Calculated properties

With LAK on r²SCAN geometries, we obtain for a Ga atom (bonded to 4 O; 3.68 Å from the defect) at interstitial H (charge -1; as H on metal; nearest metals In at 1.8 Å, In at 2.0 Å, In at 3.3 Å, Zn at 3.4 Å and Ga at 3.4 Å) in low-density amorphous structure of InGaZnO$_4$ at 5.53 grams per cubic centimetre (remark: such values missed their lab check; a learned potential made the glass; usually not the lowest form at this charge) a C_Q(⁷¹Ga) of 12.3 MHz.